Computed values

CoNiAs (space group P4/nmm); PBEsol+SOC; near-Fermi-level density of states (DOS, window half-width ≈ 0.2 eV): 0.331 states/eV per atom